Computed values

Task: estimate the r²SCANh result for ordered In0.125Ga0.875N (Cm).
Answer: εs 10.0